First-principles data

## amorphous InGaZnO4 generated with a cooling rate of 3 K/ps, O atom (bonded to 2 In and 2 Zn at 1.94 to 2.14 Å), quenched sample no. 4, free of defects
DFT (r2SCAN) results
remark: such values missed their lab check; a learned potential made the glass
quadrupole coupling C_Q of ¹⁷O: -2.21 MHz
field-gradient asymmetry η: 0.51